Simulation summary

Crystal	Case	Theory	Remark	Result
hydroxylated α-Al₂O₃(0001) (15.3 nm⁻² bridging OH) with 2.9 nm⁻² adsorbed HCl	reaction HCl(g) → HCl(surface, split or whole), 1.37 nm² supercell	HSE06//r2SCAN+rVV10	not checked against measurements	mean energy change of the reaction on going from zero to this coverage -0.55 eV; avg. reaction energy, initial coverage 1.5 nm⁻², final coverage as stated -0.40 eV
clean AlN(101̄0) slab	C atom (in C5H7O2; bonded to 3 H and C; C-C 1.53 Å) of reacted acetylacetone (enol) (split into C5H7O2 (on Al and N) and H (on N)), θ = 1.08 nm⁻²	PBEsol ΔSCF on r2SCAN+rVV10 geometries	its lab check passed, but had no case like this; other products may be lower	C 1s XPS binding energy referred to the vacuum level of the surface before adsorption and calibrated to a single measured peak 288.72 eV
gas-phase reaction VF4 + H2O → VF3(OH) + HF	-	r2SCAN-D4//PBE0-D3(BJ)	not checked against measurements	heat of reaction at 298 K (ΔH, negative if exothermic) 23.7 kJ/mol
the reaction Ru(dmpd)* → Ru(CH3C(CH2)CHC(CH2)CH2)* + H* on Ru(10-15)	dmpd: 2,4-dimethylpentadienyl	RPBE//rev-vdW-DF2	this method puts whole depositions too far uphill	reaction energy at infinite separation of the adsorbed species -0.12 eV
TiF₂(NH₃)⁺ + F + 2e⁻ channel in electron ionization of gaseous TiF₃(NH₃)	-	B2GP-PLYP-D3(BJ)//ωB97X-D3(BJ)	not checked against measurements	0 K thermochemical threshold energy 12.57 eV
one Zn atom on free-standing single-layer 1H-MoS₂ with 3 vacant S columns around one ring	adsorption site, 75-atom periodic sheet	HSE06+rVV10 on r2SCAN+rVV10 geometries	-	highest occupied eigenvalue aligned to the electrostatic vacuum potential on the atom's side -5.81 eV; LUMO level, with the atom-side vacuum level as zero -4.66 eV
gas-phase dissociation HNiPr2⁺ → NHiPr + iPr⁺	parent molecule: diisopropylamine	ωB97M-V//ωB97X-D3(BJ)	not checked against measurements	D(0 K) 2.91 eV
conversion of adsorbed CCHCH₂CCCHCHC and adsorbed oxygen into adsorbed CCHCHCCCH₂CC and adsorbed OH on Ir(211)	-	rev-vdW-DF2	-	breaking C-H bond distance at the TS 1.46 Å; length of the forming H-O bond in the transition state 1.25 Å; rigid-slab imaginary frequency at the first-order saddle point, given as a positive number 1568 cm⁻¹; net Bader charge of the adsorbate at the transition state -1.57 e; ΔE_ZPE‡ for the forward reaction -0.14 eV
atomic Cl adsorbed on Ni/Si-terminated NiSi(111) precovered with 1.9 (Cp) per nm²	supercell area of 1.54 nm²	RPBE//rev-vdW-DF2	the same calculation in rev-vdW-DF2 missed its lab check on clean surfaces; the clean surface's cell may differ in width	change in adsorbate binding energy from the clean surface (positive = weakened, negative = strengthened) -0.09 eV
Hf in place of one W atom 1.5 Å below the W(100) surface	-	rev-vdW-DF2	-	height h of Hf above the top atoms of the bare surface -1.33 Å; deviation of the hafnium atom from the regular lattice position 0.15 Å; Hf–W NN distance 2.75 Å; AIM atomic charge q_Hf 1.09 e; maximal displacement magnitude among host atoms 0.47 Å
hexagonal BN	Tiᵢ center	DD-RSH-CAM	a lower state may be missing; this method missed its lab check on levels	emission linewidth at 300 K for electron capture by the +2 charge state 0.52 eV
4H-SiC	Y_{Si} center, 4H polytype, quasicubic silicon site, -1 charge state	HSE06	from a small supercell, whose images affect the defect strongly	on-site IFC of Y (softest axis) 19.8 eV/Å²; on-site force constant of Y along the intermediate principal axis 23.0 eV/Å²; largest eigenvalue of the on-site force-constant matrix of Y 23.0 eV/Å²
the gas-phase reaction [AgH]2 → 2 AgH	-	a collision-limit estimate on ωB97M(2)//PBE0-D3(BJ)	not checked against measurements	log₁₀ of the upper-bound high-pressure-limit rate coefficient in s⁻¹ at 200 °C 2.5; log₁₀ of the upper-bound high-pressure-limit rate coefficient in s⁻¹ at 300 °C 4.7; log₁₀ of the upper-bound high-pressure-limit rate coefficient in s⁻¹ at 400 °C 6.2
product complex of the gas-phase reaction MoCl5 + Si(OCH3)(OSiH3)3 → Mo(OSi(OSiH3)3)Cl4 + CH3Cl	doublet; second reactant: a molecular model of a methoxy group; surface modeled: silica	ωB97X-D3(BJ)	-	molybdenum–chlorine distance for the bond that the reaction cleaves 2.72 Å; Mo-Cl Mayer bond order (bond broken by the reaction) 0.40; carbon–oxygen distance for the bond that the reaction cleaves 3.07 Å; C-O Mayer bond order (bond broken by the reaction) 0.00; r(Mo–O) for the bond made in the reaction 1.80 Å; Mo-O Mayer bond order (bond formed by the reaction) 1.07
a-InGaZnO₄ cooled at a rate of 270 × 10¹² K/s	Ga atom (bonded to 4 O; 2.62 Å from the defect) at interstitial H (charge -1; as H on metal; nearest metals Ga at 1.7 Å, In at 2.3 Å, Ga at 2.5 Å, Ga at 2.6 Å and Zn at 3.1 Å)	r2SCAN	not checked against measurements; a learned potential made the glass; usually not the lowest form at this charge; without the cell's charged background, about 0.2 eV higher per unit of positive charge; with the core hole its sign may differ	initial-state Ga 1s core-level binding energy shift relative to the Ga average in the defect-free film -0.22 eV; initial-state gallium 1s core-electron binding energy minus that of the same atom without the defect -0.15 eV
Si(100)-(2×1), with one H on each dimer atom	C atom (in C7H10Ru; bonded to 2 H and 2 C) of the adsorbed product of the step Si-H* + Ru(EtCp)(dmpd) → Si-Ru(EtCp)* + Hdmpd (dmpd = 2,4-dimethylpentadienyl), coverage 0.85 per nm²	PBEsol ΔSCF on r2SCAN+rVV10 geometries	its lab check passed, but had no case like this; the product may have lower forms	C 1s XPS binding energy referred to the vacuum level of the surface before adsorption and calibrated to a single measured peak 290.16 eV